Calculated properties

At the DFT-r2SCAN level, BiFeO3 (R3c, no. 161) (remark: not the ground state) shows a magnetic moment of 0.94 μB per atom. Experimentally, BiFeO3 (perovskite) has a saturation moment per atom of 0.01 μB (in a saturating field, 5 K, weak ferromagnetism of canted antiferromagnet, epitaxial film, SQUID magnetometry).
According to DFT-PBE, Ni3Cu (I4/mmm, no. 139) ([110] axis strained by +3%, remaining dimensions unchanged) has a magnetic moment of 0.40 μB per atom.
According to WC, H2MnFeO4 (Pmc2_1, no. 26) (at 4 GPa) has a magnetic moment of 0.12 μB per atom.
According to PBE+U, SrNi3VO8 (R-3m, no. 166) has a magnetic moment of 0.23 μB per atom.
According to DFT-PBEsol, CoFe (Amm2) (-1.2% biaxial strain in the (100) plane) has a magnetic moment of 2.12 μB per atom. When unstrained CoFe (ordered CsCl type, Pm-3m) is measured, the saturation moment per atom is 2.5 μB (298 K, atomically ordered, approximate value).
According to rev-vdW-DF2, Mn2P2S3Se3 (R3, no. 146) has a magnetic moment of 0.00 μB per atom.
According to DFT-PBE, V2WMoS8 (P-6m2, no. 187) has a magnetic moment of 0.13 μB per atom.
At the DFT-PBE level, CaMg2Ni9 (R-3m, no. 166) shows a magnetic moment of 0.00 μB per atom.